DFT results

[DFT-r2SCAN] fluorine solute at the Σ3[1-10](111) symmetrical tilt grain boundary in body-centered cubic molybdenum, one solute atom per 0.69 nm² (remark: only its sign was checked against measurements): Rice-Wang change in cleavage work per impurity atom (negative when embrittling), impurity at its minimum-energy site on either cleaved surface = -3.03 eV, areal change in separation energy caused by the solute, for the most favorable site on either fracture surface = -0.71 J/m²
[RPBE] Bi at the Σ3 (111)[1-10] symmetric tilt grain boundary in fcc Cu, one solute atom per 0.66 nm² (remark: only its sign in r2SCAN was checked against measurements): Rice-Wang change in cleavage work per impurity atom (negative when embrittling), impurity at its minimum-energy site on either cleaved surface = -2.28 eV
[RPBE] oxygen at the Σ7 (0001) twist grain boundary in hexagonal close-packed ruthenium, one solute atom per 1.33 nm² (remark: only its sign in r2SCAN was checked against measurements): Rice-Wang change in cleavage work per impurity atom (negative when embrittling), impurity at its minimum-energy site on either cleaved surface = -3.08 eV